Computed values

Within PBE+D3, a neutral As-on-Al antisite (As_Al) in CuAu-ordered In0.5Al0.5As (+2% biaxial (001) strain, 32-atom supercell, elemental reference states) (remark: doubtful: it includes the strain energy of another functional's geometry) is found to have a defect formation energy of 1.8 eV. A neutral H interstitial (H_i) in corundum-type In2O3 (O-rich limit, 40-atom supercell) was studied in DFT (r2SCAN), where its defect formation energy equals 1.0 eV. A neutral vacancy on the Au sublattice (V_Au) (site 2 of 2) in LiAgAu2I8 (P-1) (vs. pure elements, 24 atoms/cell) was studied in DFT (r2SCAN) (remark: doubtful: it includes the strain energy of another functional's geometry), where its defect formation energy equals 1.3 eV. A neutral vacancy on the Pt sublattice (V_Pt) in Li2PtOsO6 (R-3) (vs. pure elements, 40 atoms/cell) was studied in DFT-PBE (remark: doubtful), where its defect formation energy equals 1.0 eV. Within DFT (r2SCAN), a neutral Zr vacancy (4-fold site) in ZrTi2O (Cmmm) (32-atom cell, from the pure elements) (remark: doubtful: it includes the strain energy of another functional's geometry) is found to have a defect formation energy of 3.5 eV. A neutral Ta-on-Lu antisite (Ta_Lu) (site 1 of 2) in ordered LuTa0.5Nb0.5O4 (P2) (vs. pure elements, 24 atoms/cell) was studied in MACE-MPA-0+D3(BJ) (machine-learned potential), where its defect formation energy equals 4.6 eV. A neutral vacancy on the Bi sublattice (V_Bi) in NaBi (P4/mmm) (Bi-rich limit, 32-atom supercell) was studied in DFT (LDA) (remark: doubtful: it includes the strain energy of another functional's geometry), where its defect formation energy equals 1.0 eV. A neutral vacancy on the O sublattice (V_O) (site 4 of 4) in Mg2ZnO3 (P2/m) (vs. pure elements, 48 atoms/cell) was studied in DFT-PBEsol, where its defect formation energy equals 5.7 eV. A neutral Se-on-S antisite (Se_S) (site 2 of 3) in Sn2PtS3Se3 (Cm) (vs. pure elements, 36 atoms/cell) was studied in r²SCAN+rVV10, where its defect formation energy equals 0.2 eV. A neutral Hf vacancy (site 3 of 3) in Hf3TiC2N2 (R3m) (32-atom cell, from the pure elements) was studied in DFT (r2SCAN), where its defect formation energy equals 5.1 eV. A neutral vacancy on the N sublattice (V_N) (next to 4 Hf and 2 Zr) in ordered Hf0.5Zr0.5N (P4/mmm) (vs. pure elements, 32 atoms/cell) was studied in DFT-PBE, where its defect formation energy equals 3.2 eV. Within DFT (r2SCAN), a neutral Zn vacancy in ZnCr2O4 (Fd-3m) (28-atom cell, from the pure elements) (remark: not the ground state; doubtful: it includes the strain energy of another functional's geometry) is found to have a defect formation energy of 4.0 eV. A neutral Cu-on-Li antisite in LiCuGa2S4 (I-42m) (32-atom cell, from the pure elements) was studied in optB86b-vdW (remark: doubtful: it includes the strain energy of another functional's geometry), where its defect formation energy equals 1.8 eV. A neutral Ge-on-S antisite (Ge_S) in ordered GeS0.25Te0.75 (Cm) (vs. pure elements, 32 atoms/cell) was studied in rev-vdW-DF2 (remark: doubtful: it includes the strain energy of another functional's geometry), where its defect formation energy equals 1.7 eV. A neutral Cs vacancy in CsHg2 (Fd-3m) (24-atom cell, Hg-rich) was studied in MACE-MPA-0 (machine-learned potential), where its defect formation energy equals -0.6 eV. A neutral Na-on-Ti antisite (Na_Ti) (6-fold site) in NaBiTi2O6 (R3) (vs. pure elements, 30 atoms/cell) was studied in DFT (LDA) (remark: doubtful: it includes the strain energy of another functional's geometry), where its defect formation energy equals 9.3 eV. Within DFT (r2SCAN), a neutral vacancy on the Si sublattice (V_Si) (site 3 of 4) in LaTi3Si4 (Pm) (vs. pure elements, 32 atoms/cell) (remark: doubtful: it includes the strain energy of another functional's geometry) is found to have a defect formation energy of 2.8 eV. A neutral Si-on-Ge antisite (Si_Ge) in ordered Ge1.5Si1.5N4 (R-3m) (vs. pure elements, 28 atoms/cell) was studied in PET-MAD-S 1.6 (machine-learned potential), where its defect formation energy equals -2.6 eV. A neutral vacancy on the B sublattice (v_B) (site 2 of 2) in ScVB4 (Pmmm) (vs. pure elements, 24 atoms/cell) was studied in DFT-PBE, where its defect formation energy equals 3.0 eV. A neutral vacancy on the Cd sublattice (V_Cd) in ScCdAlO4 (R3m) (vs. pure elements, 28 atoms/cell) was studied in DFT (LDA) (remark: doubtful: it includes the strain energy of another functional's geometry), where its defect formation energy equals 5.2 eV. A neutral vacancy on the Cu sublattice (V_Cu) in MgCuP (Pnma) (vs. pure elements, 24 atoms/cell) was studied in r²SCAN+rVV10 (remark: doubtful: it includes the strain energy of another functional's geometry), where its defect formation energy equals 0.4 eV. A neutral vacancy on the O sublattice (V_O) in wurtzite MgO (P63mc) (Mg-rich limit, 36-atom supercell) was studied in DFT-PBEsol, where its defect formation energy equals 0.8 eV. Within r²SCAN+SOC, a neutral Hf-on-Zr antisite in Hf2ZrCN2 (P3m1) (24-atom cell, from the pure elements) (remark: doubtful: it includes the strain energy of another functional's geometry) is found to have a defect formation energy of 0.0 eV. Within DFT-PBE, a neutral P-on-As antisite (P_As) (site 2 of 5) in In6PAs5 (P3m1) (vs. pure elements, 36 atoms/cell) is found to have a defect formation energy of 0.0 eV.